We ran r2SCAN on Mn2Fe3Zn [P4/mmm] and found that its maximum ρλ over the transport axes is 37.7 ×10⁻¹⁶ Ω m² and its degree of spin polarization of the current is 27 %.

We ran r2SCAN on Ba₄Sn₃O₁₀ (barium tin oxide) [Cmce] and found that its C44 is 50.8 GPa, its C55 is 33.0 GPa and its C66 is 28.9 GPa.

When YRh2Al2 [P4/nmm] is calculated with r2SCAN, the maximum ρλ over the transport axes is 22.2 ×10⁻¹⁶ Ω m².

When Cs₂Ag₂TiS₄ (cesium silver titanium sulfide) [P4₂/mcm] is calculated with r2SCAN+rVV10, the principal EFG component V_zz at the Ti site is -1.35 ×10²¹ V/m², the Ti-site field-gradient asymmetry parameter is 0.00, the magnitude of C_Q(Ti) is 8.08 MHz, the highest NQR transition frequency for Ti is 1.73 MHz, the principal EFG component V_zz at the S site is 4.63 ×10²¹ V/m² and the S-site field-gradient asymmetry parameter is 0.56.

When the Ir-Ga compound Ir₅Ga₃ [Cmmm] is calculated with r2SCAN, the maximum ρλ over the transport axes is 18.5 ×10⁻¹⁶ Ω m².

We ran r2SCAN on NbVB4 [Immm] and found that its number of electrons in occupied 4d states per Nb atom is 4.1, its DOS-weighted average of E − E_F over occupied Nb 4d states is -4.81 eV, its number of electrons in occupied 3d states per V atom is 3.9, its DOS-weighted average of E − E_F over occupied V 3d states is -2.94 eV, its number of electrons in occupied 2p states per B atom is 2.5 and its DOS-weighted average of E − E_F over occupied B 2p states is -6.10 eV.

When Cs₂PbICl₃ [I4mm] is calculated with HSE06, the calculated band-gap energy is 3.26 eV.

When the Ca-Pt-Ga compound Ca₃Pt₈Ga [R3m] is calculated with r2SCAN, the interband ε_2 at 0.5 eV is 70, the interband ε_2 at 0.75 eV is 42, the interband ε_2 at 1 eV is 35, the interband ε_2 at 1.25 eV is 28, the interband ε_2 at 1.5 eV is 23 and the interband ε_2 at 2 eV is 23.